DFT results

When BaHfN2 (space group I-42d) is calculated with r2SCAN, the closest Hf–N contact distance is 2.05 Å and the closest Ba–N contact distance is 2.76 Å.

When Mg3AgZn8 (space group R3m) is calculated with r2SCAN, the Zn–Zn nearest-neighbor distance is 2.55 Å, the closest Mg–Zn contact distance is 2.95 Å and the closest Ag–Zn contact distance is 2.98 Å.